Zr4V4RuNi3 [Amm2] / SOGGA / density of states within about 0.4 eV of the Fermi energy: 1.140 states/eV per atom
NbV3Se8 [Imm2] / rVV10 / net spin moment: 0.30 μB/atom